Computed values

Crystal & Case & Functional & Remark & Result \\
\hline
t-phase (P42/nmc) ZrO₂ with Al and Ti dopants on 12.5% and 6.25% of the cation sites and compensating vacancies on 3.12% of the O sublattice & zero external stress, random alloy modelled by one Zr₂₆Al₄Ti₂O₆₂ SQS & PBEsol & the same calculation in r2SCAN+rVV10 missed its lab check & ΔE vs. Pca2_1 -47.3 meV per formula unit \\
WS₂/CuGaP₂Se₆ heterostructure (monolayer on polar monolayer) & 2×2 on 1×1 unit cells, polar layer strained to match, value with its dipole toward WS₂ minus value with it pointing away & r²SCAN+rVV10 & not checked against measurements & area-normalised change in total energy -1.45 meV/Å²; variation of the out-of-plane electrostatic potential step Δφ (upper vacuum minus lower vacuum) 0.683 V; change in the WS₂ conduction band edge measured from the polar layer's conduction band edge -0.337 eV; average ESP shift at WS₂ sites relative to polar-layer sites 0.313 V \\
a-HfO₂ with a surface OH coverage of 6.7 per nm² & reaction [C4H9S]* + Hf(NEtMe)4 → NEtMe* + [C4H9S]Hf(NEtMe)3 (Hf(NEtMe)4 = tetrakis(ethylmethylamido)hafnium) at a full inhibitor layer of butanethiol (bound by BuSH + OH* → C4H9S* + H2O; 3.3 per nm²), less one molecule per cell,, A = 1.19 nm², P = 10 Pa & transition-state theory on rev-vdW-DF2//r²SCAN+rVV10 & not checked against measurements; an unconfirmed saddle; one patch of a glass that a learned potential made; the separated products may be too high; with estimated vibrations & log10 of net reaction events per site per second at 150 °C, disregarding competing reactions -13.6; log10 of net reaction events per site per second at 250 °C, disregarding competing reactions -12.0; log10 of net reaction events per site per second at 350 °C, disregarding competing reactions -11.0 \\
a-InGaZnO₄ obtained at a quenching rate of 3 K ps⁻¹ & O atom (bonded to 2 In, 1 Ga and 1 Zn; 3.98 Å from the defect) at interstitial H (charge -1; as a hydroxyl; nearest metals Zn at 2.4 Å, Ga at 2.5 Å, In at 2.6 Å, In at 2.7 Å and Zn at 3.0 Å) & r2SCAN & not checked against measurements; a learned potential made the glass; it may ionize in a larger cell; metals trap two of the electrons, and in HSE06 such forms are almost never as stable as charge +1; includes a lasting rearrangement of the glass; without the cell's charged background, about 0.2 eV higher per unit of positive charge; with the core hole its sign may differ & initial-state O 1s binding energy relative to the average for oxygen in the defect-free film 0.53 eV; initial-state ΔBE(O 1s) vs. the same atom without the defect 0.17 eV \\